Computed values

According to HSE06, neutral phosphorus on the gallium site (P_Ga) in ordered Ga0.25Al0.75P0.5As0.5 (Amm2) (32-atom simulation cell, with respect to the elemental phases) (remark: doubtful: it includes the strain energy of another functional's geometry) has a defect formation energy of 3.09 eV.
At the HSE06 level, neutral antimony on the indium site (Sb_In) (site 1 of 2) in Pd12In3Sb (P4/mmm) (32-atom simulation cell, with respect to the elemental phases) (remark: doubtful: it includes the strain energy of another functional's geometry) shows a defect formation energy of -0.20 eV.
According to N12, the neutral hydrogen interstitial (H_i) in zinc metastannate (ZnSnO3) (R32) (40-atom simulation cell, with respect to the elemental phases) (remark: doubtful: it includes the strain energy of another functional's geometry) has a defect formation energy of 0.96 eV.
At the rev-vdW-DF2 level, a neutral Li interstitial in CdZn7S6Se2 (P3m1) (48-atom cell, from the pure elements) (remark: doubtful: it includes the strain energy of another functional's geometry) shows a defect formation energy of 0.61 eV.
According to r²SCAN, a neutral native selenium interstitial (Se_i) in Ni3GeSe4 (I-42m) (32-atom simulation cell, with respect to the elemental phases) (remark: doubtful: the cells may differ in a second way, such as a distortion that only some of them made, so their differences needn't come from the stated change) has a defect formation energy of 0.94 eV.
At the HSE06 level, a neutral native oxygen interstitial (O_i) in PtPbAsO6 (P312) (27-atom simulation cell, with respect to the elemental phases) (remark: doubtful: it includes the strain energy of another functional's geometry) shows a defect formation energy of 1.42 eV.
At the PBEsol level, the neutral lithium interstitial (Li_i) in Ba2Zr3O8 (C2/m) (26-atom simulation cell, with respect to the elemental phases) shows a defect formation energy of 0.82 eV.
At the r2SCAN+rVV10 level, a neutral vacancy on the rhodium sublattice (V_Rh) in FeRhNi2 (P4/mmm) (32-atom simulation cell, with respect to the elemental phases) (remark: doubtful: it includes the strain energy of another functional's geometry) shows a defect formation energy of 2.39 eV.
At the PBEsol level, neutral molybdenum on the tantalum site (Mo_Ta) in TaW5Mo2 (I4/mmm) (32-atom simulation cell, with respect to the elemental phases) shows a defect formation energy of 0.32 eV.
At the r2SCAN+SOC level, neutral rhodium on the magnesium site (Rh_Mg) (next to 1 Ir, 4 Mg, 3 Rh and 3 Sn) in Mg4IrRhSn2 (P-6m2) (32-atom simulation cell, with respect to the elemental phases) (remark: doubtful: it includes the strain energy of another functional's geometry) shows a defect formation energy of 0.44 eV.
At the r²SCAN level, a neutral Ni vacancy (site 2 of 4) in ScNi8Au3 (R3m) (36-atom cell, from the pure elements) shows a defect formation energy of 1.01 eV.
At the PBEsol level, neutral lithium on the cadmium site (Li_Cd) (site 3 of 3) in RbLiCd3O4 (Cm) (27-atom simulation cell, with respect to the elemental phases) shows a defect formation energy of 0.03 eV.
At the rVV10 level, neutral sulfur on the chlorine site (S_Cl) in Mn2SCl2 (C2/m) (30-atom simulation cell, with respect to the elemental phases) shows a defect formation energy of 1.34 eV.
At the PET-OMat-S (machine-learned potential) level, neutral germanium on the molybdenum site (Ge_Mo) in ordered W0.5Mo0.5Ge0.5Si1.5 (P4/mmm) (48-atom simulation cell, with respect to the elemental phases) shows a defect formation energy of 4.75 eV.
According to PBEsol, a neutral vacancy on the vanadium sublattice (v_V) (next to 5 Ru and 9 V) in V2Ru (P-3m1) (V-rich limit, 36-atom supercell) has a defect formation energy of 3.12 eV.
At the MACE-MPA-0 (machine-learned potential) level, a neutral Sn vacancy (3-fold site) in Sn2OF2 (C2/m) (30-atom cell, from the pure elements) (remark: doubtful: it includes the strain energy of another functional's geometry) shows a defect formation energy of 2.73 eV.
According to LDA, a neutral native aluminum interstitial (Al_i) in La3AgAl3Ge2 (P31m) (27-atom simulation cell, with respect to the elemental phases) (remark: doubtful: it includes the strain energy of another functional's geometry) has a defect formation energy of 1.86 eV.
According to r²SCAN, a neutral native sulfur interstitial (S_i) in Cd6HgS4Se3 (R3m) (42-atom simulation cell, with respect to the elemental phases) has a defect formation energy of 1.28 eV.
According to r2SCAN+D3(BJ)-ATM, a neutral Pt-on-Sn antisite in NbPt6Sn (P4/mmm) (32-atom cell, from the pure elements) has a defect formation energy of 0.52 eV.
At the HSE06 level, a neutral vacancy on the nitrogen sublattice (V_N) (next to 2 Al, 1 In and 3 Sc) in Sc4InAlN6 (Pm) (24-atom simulation cell, with respect to the elemental phases) (remark: doubtful: it includes the strain energy of another functional's geometry) shows a defect formation energy of 3.33 eV.
At the r²SCAN level, the neutral oxygen interstitial (O_i) in MgY3N (Pm-3m) (40-atom simulation cell, with respect to the elemental phases) shows a defect formation energy of -5.51 eV.
According to r²SCAN, a neutral vacancy on the cobalt sublattice (V_Co) in Co3Cu3Te8 (R-3m) (28-atom simulation cell, with respect to the elemental phases) has a defect formation energy of 1.37 eV.
At the HSE06 level, neutral copper on the nickel site (Cu_Ni) (5-fold site) in Ca2Ni3CuGa4 (P-4m2) (30-atom simulation cell, with respect to the elemental phases) (remark: doubtful: it includes the strain energy of another functional's geometry) shows a defect formation energy of 0.43 eV.
At the PET-OMat-S (machine-learned potential) level, a neutral Al-on-Ga antisite in SrGa2Al6 (P4/mmm) (36-atom cell, from the pure elements) shows a defect formation energy of 0.36 eV.
At the HSE06 level, a neutral Mg interstitial in LiMgBN2 (I-4m2) (45-atom cell, from the pure elements) (remark: doubtful: it includes the strain energy of another functional's geometry) shows a defect formation energy of 2.93 eV.
According to PET-MAD-S 1.6 (machine-learned potential), a neutral Rh-on-In antisite in LaRhIn (P31m) (27-atom cell, from the pure elements) has a defect formation energy of 0.99 eV.
At the r2SCAN+rVV10 level, a neutral Bi interstitial in BaRhBiO6 (P312) (27-atom cell, from the pure elements) shows a defect formation energy of -1.89 eV.
At the MACE-MPA-0 (machine-learned potential) level, a neutral vacancy on the ruthenium sublattice (V_Ru) (4-fold site) in Nb3Ru5B2 (P4/mbm) (40-atom simulation cell, with respect to the elemental phases) shows a defect formation energy of 2.50 eV.
At the r2SCAN+SOC level, a neutral vacancy on the barium sublattice (V_Ba) in Ba2Bi2O2Te3 (C2/m) (27-atom simulation cell, with respect to the elemental phases) (remark: doubtful: it includes the strain energy of another functional's geometry) shows a defect formation energy of 6.90 eV.
According to AM05, a neutral N interstitial in ZrTi3V2Si6 (Pm) (24-atom cell, from the pure elements) (remark: doubtful: it includes the strain energy of another functional's geometry) has a defect formation energy of -1.18 eV.
According to HSE06, the neutral hydrogen interstitial (H_i) in In3Te (R-3m) (28-atom simulation cell, with respect to the elemental phases) (remark: doubtful: it includes the strain energy of another functional's geometry) has a defect formation energy of 1.00 eV.
According to PET-OMat-S (machine-learned potential), neutral hafnium on the gallium site (Hf_Ga) in HfVGaN (P-3m1) (32-atom simulation cell, with respect to the elemental phases) has a defect formation energy of 1.14 eV.